Computed values

aluminium fluoride (AlF3), knocked-on aluminum atom, α-AlF3 structure, struck atom bonded to 6 F, 176-atom cell, T = 0 K, recoil along [-0.73 1 -0.27 0.68] (four-index hexagonal axes), 43° off the nearest bond vector, passing 0.8 Å from the F atom 3.6 Å ahead, one 29.7 eV recoil run
functional: r2SCAN molecular dynamics
number of surviving Al vacancies: 1
number of surviving F vacancies: 0.00
total number of atoms left in interstitial, off-lattice or antisite positions: 2
number of atoms relocated to another lattice site of their own species: 0.00
final displacement of the primary knock-on atom: 2.0 Å